Computed values

PBEsol predicts that randomly located nitrogen interstitial defects (N_i) in Ta (tantalum metal) (No. 229) (c = 3.0/100 per lattice site) has a r.m.s. atomic displacement √⟨u²⟩ relative to the lattice sites of 0.12 Å, a largest principal strain against the perfect crystal at equal volume (in any cell, uncertain by up to 2 points) of 0.8 % and an average interstitial–Ta coordination number of 6.